Simulation summary

Calculations on gaseous AlBr3(NHMe2) (name: tribromo(dimethylamine)aluminium) with binary-encounter-Bethe (BEB) theory on G0W0 levels//ωB97X-D3(BJ) (remark: not checked against measurements) yield an electron energy at the ionization cross section maximum of 64 eV.

Calculations on gaseous Ga(O)Me (name: methyloxogallium) with binary-encounter-Bethe (BEB) theory on G0W0 levels//ωB97X-D3(BJ) (remark: not checked against measurements) yield an electron energy at the ionization cross section maximum of 81 eV.

With binary-encounter-Bethe (BEB) theory on G0W0 levels//ωB97X-D3(BJ), we obtain for gaseous SeMeBr (name: bromo(methyl)selenium) (remark: not checked against measurements) an electron energy at the ionization cross section maximum of 61 eV.

With binary-encounter-Bethe (BEB) theory on G0W0 levels//ωB97X-D3(BJ), we obtain for gaseous GeCl3(dmae) (name: trichloro(2-dimethylaminoethoxy)germane) (remark: not checked against measurements) an electron energy at the ionization cross section maximum of 73 eV.

Calculations on gaseous InCl3(NHMe2) (name: trichloro(dimethylamine)indium) with binary-encounter-Bethe (BEB) theory on G0W0 levels//ωB97X-D3(BJ) (remark: not checked against measurements) yield an electron energy at the ionization cross section maximum of 73 eV.

Calculations on gaseous SbFBr2 (name: dibromofluoroantimony) with binary-encounter-Bethe (BEB) theory on G0W0 levels//ωB97X-D3(BJ) (remark: not checked against measurements) yield an electron energy at the ionization cross section maximum of 66 eV.

Calculations on gaseous BH(PH3) (name: hydrido(phosphine)boron) with binary-encounter-Bethe (BEB) theory on G0W0 levels//ωB97X-D3(BJ) (remark: not checked against measurements) yield an electron energy at the ionization cross section maximum of 58 eV.

With binary-encounter-Bethe (BEB) theory on G0W0 levels//ωB97X-D3(BJ), we obtain for gaseous BH2(AsH3) (name: (arsine)dihydridoboron) (remark: not checked against measurements) an electron energy at the ionization cross section maximum of 58 eV.